Computed values

| formula | symmetry | functional | Sn–O nearest-neighbor distance [Å] | Na–O nearest-neighbor distance [Å] | Ba–O nearest-neighbor distance [Å] |
|---|---|---|---|---|---|
| tetragonal sodium barium tin oxide (Na2BaSnO4) | I-42m | r2SCAN meta-GGA | 1.97 | 2.27 | 2.76 |